Simulation summary

Task: estimate the r²SCAN+D3(BJ)-ATM result for vanadium at the Mo position in Nb2Mo2O11 (R-3m) (1 in 4).
Answer: substitution energy E_sub 1.2 eV

Q: What does r²SCAN+SOC give for Se_N in molybdenum dinitride (P-6m2) (1 in 36)?
A: The substitution energy E_sub is 5.1 eV.

Task: estimate the HSE06 result for S_N (site 3 of 4) in HfTi5N6 (P4/mmm) (1 in 24) (remark: doubtful: it includes the strain energy of another functional's geometry).
Answer: substitution energy E_sub 2.5 eV

Q: What does r²SCAN give for Cu_Ti in Ruddlesden-Popper strontium orthotitanate (1 in 5)?
A: The substitution energy E_sub is 10.0 eV.

Task: estimate the LDA result for Bi_Si in Ag2CdSiS4 (Pmn21) (1 in 4) (remark: doubtful: it includes the strain energy of another functional's geometry).
Answer: substitution energy E_sub 2.9 eV

Task: estimate the SCAN+rVV10 result for Sn_Sb (site 3 of 3) in In3Ga2Sb5 (F222) (1 in 15) (remark: doubtful: it includes the strain energy of another functional's geometry).
Answer: substitution energy E_sub 0.6 eV

Task: estimate the HSE06 result for Si substituting for N in InGaNSb (Pmn21) (1 in 8) (remark: doubtful: it includes the strain energy of another functional's geometry).
Answer: substitution energy E_sub -0.2 eV

Task: estimate the PBEsol result for Mg_Ti (next to 4 Al and 8 Co) in Ti2NbCo6Al3 (Pmm2) (1 in 8).
Answer: substitution energy E_sub 0.9 eV

Task: estimate the WC result for S_As (site 6 of 6) in GaAlBAs3 (Pm) (1 in 24) (remark: doubtful: it includes the strain energy of another functional's geometry).
Answer: substitution energy E_sub 0.5 eV

Task: estimate the r²SCAN+D3(BJ)-ATM result for Ag_Cd in Mg2CdZnS4 (I-42m) (1 in 5).
Answer: substitution energy E_sub 2.4 eV

Q: What does HSE06 give for Lu_Hf in rock salt hafnium nitride (1 in 27) (remark: doubtful)?
A: The substitution energy E_sub is -0.3 eV.

Task: estimate the PBEsol result for N_C in discandium carbide (P-3m1) (1 in 9).
Answer: substitution energy E_sub -2.7 eV

Task: estimate the PBEsol result for In_Al (next to 1 N) in Al8C3N4 (R-3m) (1 in 24).
Answer: substitution energy E_sub 2.8 eV

Q: What does HSE06 give for Ni_Pd (next to 4 Hf and 8 Pd) in HfPd6Al (P4/mmm) (1 in 24)?
A: The substitution energy E_sub is 0.9 eV.

Q: What does r²SCAN give for Sb_As in Cu3AsS4 (P-43m) (1 in 4)?
A: The substitution energy E_sub is -0.3 eV.

Task: estimate the HSE06 result for Cu_Al in aluminum diboride (P6/mmm) (1 in 18) (remark: doubtful: it includes the strain energy of another functional's geometry).
Answer: substitution energy E_sub 0.6 eV